| Crystal | Space group | Case | Theory | Result |
|---|---|---|---|---|
| CaZrIr$_2$ | P4/mmm, No. 123 | - | DFT-r2SCAN | lattice parameter a 3.239 Å; cell length c 7.175 Å |
| Ag$_4$Zn$_2$Sn$_2$S$_2$Te$_5$I | P1, No. 1 | middle pair | DFT-r2SCAN | lattice parameter a 8.686 Å; cell parameter along the b axis 11.62 Å; cell length c 11.66 Å; shortest I···I pair distance d$_{min}$ 3.927 Å |
| AlB$_3$As$_4$ | R3m, No. 160 | - | DFT-r2SCAN | lattice parameter a 3.525 Å; cell length c 35.33 Å |
| Ca$_6$AuZn$_5$ | C2/m, No. 12 | In replacing Zn (next to 8 Ca), 1 out of 15 | DFT-PBEsol | lattice parameter a 5.117 Å; cell parameter along the b axis 15.36 Å; cell length c 7.214 Å; mean dopant-site bond length (CN = 8) 3.193 Å; relative change in volume per atom 0.930 % |
| CrPt2Ni | I-4m2 | Co substituting for Ni, 1 in 8 | DFT-PBEsol | lattice parameter a 3.713 Å; cell length c 7.656 Å; mean dopant-site bond length (CN = 12) 2.648 Å; relative change in volume per atom -0.024 % |
| ordered In$_{0.8}$Ga$_{0.2}$N | I$\bar{4}$, No. 82 | - | DFT-r2SCAN | lattice parameter a 7.732 Å; cell length c 14.71 Å |
| Li$_2$BiSbTe$_4$ | P2/m, No. 10 | - | DFT-r2SCAN | lattice parameter a 7.540 Å; cell parameter along the b axis 4.364 Å; cell length c 7.557 Å |
| Sr$_2$PdSn$_3$ | Fmmm, No. 69 | Li replacing Pd, 1 out of 4 | DFT-r2SCAN | lattice parameter a 9.439 Å; cell parameter along the b axis 9.387 Å; cell length c 16.36 Å; mean dopant-site bond length (CN = 3) 2.653 Å; relative change in volume per atom 0.468 % |
| Ga$_2$PbBr$_6$ | R3, No. 146 | - | r2SCAN+D3(BJ) | lattice parameter a 6.872 Å; cell length c 22.11 Å |
| La$_2$Y$_2$Sn$_2$O | I4/mmm, No. 139 | - | DFT-r2SCAN | lattice parameter a 4.689 Å; cell length c 17.19 Å |
| CrSnO$_2$ | R$\bar{3}$m, No. 166 | - | DFT-r2SCAN | lattice parameter a 3.058 Å; cell length c 19.64 Å |
| BeCdGe$_2$As$_4$ | I$\bar{4}$, No. 82 | - | DFT-r2SCAN | lattice parameter a 5.661 Å; cell length c 11.20 Å |